Simulation summary

Calculations on an O atom (bonded to 2 Ga and 1 Zn; 2.62 Å from the defect) at interstitial H (charge -1; as a hydroxyl; nearest metals Ga at 2.6 Å, Ga at 2.6 Å, Ga at 2.8 Å, Ga at 3.4 Å and Zn at 3.4 Å) in amorphous oxide with a metal composition of In:Ga:Zn = 2:3:1 with r²SCAN (remark: not checked against measurements; a learned potential made the glass; it may ionize in a larger cell; metals trap two of the electrons, and in HSE06 such forms are almost never as stable as charge +1; without the cell's charged background, about 0.2 eV higher per unit of positive charge; with the core hole its sign may differ) yield an initial-state O 1s core-level shift (CLS) from the mean O binding energy in the defect-free film of -0.09 eV and an initial-state contribution to the O 1s binding energy shift, referenced to the same atom with no defect present of -0.28 eV. With r²SCAN, we obtain for an O atom (bonded to 1 In, 1 Ga and 1 Zn; 3.67 Å from the defect) at an O vacancy holding one H (charge +1; as H on metal; the missing O was bonded to 1 In, 1 Ga and 1 Zn; nearest metals Ga at 1.8 Å, Zn at 1.9 Å, In at 2.3 Å, Ga at 3.2 Å and Ga at 3.5 Å) in amorphous In-Ga-Zn oxide (In:Ga:Zn = 3:2:1) (remark: not checked against measurements; a learned potential made the glass; without the cell's charged background, about 0.2 eV higher per unit of positive charge; with the core hole its sign may differ) an initial-state O 1s core-level shift (CLS) from the mean O binding energy in the defect-free film of 0.34 eV and an initial-state contribution to the O 1s binding energy shift, referenced to the same atom with no defect present of -0.06 eV. With r²SCAN, we obtain for an O atom (bonded to 1 In and 2 Ga; 3.76 Å from the defect) at interstitial H (charge +1; as a hydroxyl; nearest metals Ga at 2.4 Å, Ga at 2.7 Å, In at 2.8 Å, In at 2.8 Å and In at 2.8 Å) in a-InGaO (In:Ga = 1:1) (remark: not checked against measurements; a learned potential made the glass; without the cell's charged background, about 0.2 eV higher per unit of positive charge; with the core hole its sign may differ) an initial-state O 1s core-level shift (CLS) from the mean O binding energy in the defect-free film of -0.22 eV and an initial-state contribution to the O 1s binding energy shift, referenced to the same atom with no defect present of 0.04 eV. Calculations on an O atom (bonded to 1 In, 1 Ga and 2 Zn; 3.93 Å from the defect) at interstitial H (charge +1; as a hydroxyl; nearest metals Zn at 2.5 Å, Zn at 2.6 Å, Ga at 3.3 Å, Zn at 3.4 Å and In at 3.4 Å) in low-density amorphous InGaZnO₄ (5.24 g/cm³) with r²SCAN (remark: not checked against measurements; a learned potential made the glass; includes a lasting rearrangement of the glass; without the cell's charged background, about 0.2 eV higher per unit of positive charge; with the core hole its sign may differ) yield an initial-state O 1s core-level shift (CLS) from the mean O binding energy in the defect-free film of 0.50 eV and an initial-state contribution to the O 1s binding energy shift, referenced to the same atom with no defect present of 0.09 eV.